We ran HSE on CaVO2 (space group R-3m) and found that its free path beyond which half of the heat is carried at 300 K by the Boltzmann equation in HSE06 is 47.3 nm and its share of the heat-carrying phonons' scattering that is by four-phonon collisions at 300 K by the Boltzmann equation in HSE06 is 5.5 %.
When BaNi2(AsO4)2 (space group R-3) is calculated with HSE, the free path beyond which half of the heat is carried at 300 K by the Boltzmann equation in HSE06 is 7.4 nm, the share of the heat-carrying phonons' scattering that is by four-phonon collisions at 300 K by the Boltzmann equation in HSE06 is 15.5 % and the rise in the lattice thermal conductivity in HSE06 at 300 K with one isotope of each element is 0.45 %.
We ran HSE on AuCrSe$_{2}$ (space group R$\bar{3}$m) and found that its free path beyond which half of the heat is carried at 300 K by the Boltzmann equation in HSE06 is 86.9 nm and its share of the heat-carrying phonons' scattering that is by four-phonon collisions at 300 K by the Boltzmann equation in HSE06 is 15.2 %.
We ran HSE on FeGaMnO$_{4}$ (space group Imma) and found that its free path beyond which half of the heat is carried at 300 K by the Boltzmann equation in HSE06 is 111.6 nm and its share of the heat-carrying phonons' scattering that is by four-phonon collisions at 300 K by the Boltzmann equation in HSE06 is 4.3 %.
We ran HSE on Mn$_{2}$Nb$_{2}$O$_{9}$Zn$_{2}$ (space group P$\bar{3}$c1) and found that its free path beyond which half of the heat is carried at 300 K by the Boltzmann equation in HSE06 is 9.1 nm, its share of the heat-carrying phonons' scattering that is by four-phonon collisions at 300 K by the Boltzmann equation in HSE06 is 21.3 % and its share of the lattice thermal conductivity in HSE06 at 300 K that is left in grains of 50 nm is 84 %.
We ran HSE on Ni$_{2}$O$_{9}$V$_{4}$ (space group Cc) and found that its free path beyond which half of the heat is carried at 300 K by the Boltzmann equation in HSE06 is 47.4 nm, its share of the heat-carrying phonons' scattering that is by four-phonon collisions at 300 K by the Boltzmann equation in HSE06 is 2.9 % and its rise in the lattice thermal conductivity in HSE06 at 300 K with one isotope of each element is 0.42 %.
When LaMoO$_{4}$ (space group C2/c) is calculated with HSE, the free path beyond which half of the heat is carried at 300 K by the Boltzmann equation in HSE06 is 8.3 nm and the share of the heat-carrying phonons' scattering that is by four-phonon collisions at 300 K by the Boltzmann equation in HSE06 is 12.5 %.
When BiGa$_{2}$P (space group I$\bar{4}$2d) is calculated with HSE, the free path beyond which half of the heat is carried at 300 K by the Boltzmann equation in HSE06 is 230.6 nm and the share of the heat-carrying phonons' scattering that is by four-phonon collisions at 300 K by the Boltzmann equation in HSE06 is 11.9 %.
When La$_{2}$SnTe (space group C2/c) is calculated with HSE, the free path beyond which half of the heat is carried at 300 K by the Boltzmann equation in HSE06 is 47.0 nm, the share of the heat-carrying phonons' scattering that is by four-phonon collisions at 300 K by the Boltzmann equation in HSE06 is 15.6 % and the rise in the lattice thermal conductivity in HSE06 at 300 K with one isotope of each element is 3.71 %.
We ran HSE on CuGdO$_{2}$ (space group R$\bar{3}$m) and found that its free path beyond which half of the heat is carried at 300 K by the Boltzmann equation in HSE06 is 207.7 nm and its share of the heat-carrying phonons' scattering that is by four-phonon collisions at 300 K by the Boltzmann equation in HSE06 is 9.0 %.
We ran HSE on Co$_{4}$CuInTe$_{8}$ (space group F$\bar{4}$3m) and found that its free path beyond which half of the heat is carried at 300 K by the Boltzmann equation in HSE06 is 99.4 nm and its share of the heat-carrying phonons' scattering that is by four-phonon collisions at 300 K by the Boltzmann equation in HSE06 is 5.9 %.
When double perovskite CuO$_{6}$Sr$_{2}$Te is calculated with HSE, the free path beyond which half of the heat is carried at 300 K by the Boltzmann equation in HSE06 is 6.3 nm, the share of the heat-carrying phonons' scattering that is by four-phonon collisions at 300 K by the Boltzmann equation in HSE06 is 19.1 % and the rise in the lattice thermal conductivity in HSE06 at 300 K with one isotope of each element is 0.3 %.
We ran HSE on BaCaCrF$_{7}$ (space group P2$_{1}$/c) and found that its free path beyond which half of the heat is carried at 300 K by the Boltzmann equation in HSE06 is 7.9 nm and its share of the heat-carrying phonons' scattering that is by four-phonon collisions at 300 K by the Boltzmann equation in HSE06 is 15.0 %.
We ran HSE on Eu$_{3}$N$_{4}$O$_{9}$Si$_{6}$ (space group P3) and found that its free path beyond which half of the heat is carried at 300 K by the Boltzmann equation in HSE06 is 18.2 nm and its share of the heat-carrying phonons' scattering that is by four-phonon collisions at 300 K by the Boltzmann equation in HSE06 is 8.4 %.
When SrGd2Se4 (space group I-42d) is calculated with HSE, the free path beyond which half of the heat is carried at 300 K by the Boltzmann equation in HSE06 is 6.8 nm and the share of the heat-carrying phonons' scattering that is by four-phonon collisions at 300 K by the Boltzmann equation in HSE06 is 8.8 %.
When GaSeY$_{2}$ (space group Cmcm) is calculated with HSE, the free path beyond which half of the heat is carried at 300 K by the Boltzmann equation in HSE06 is 29.4 nm and the share of the heat-carrying phonons' scattering that is by four-phonon collisions at 300 K by the Boltzmann equation in HSE06 is 15.5 %.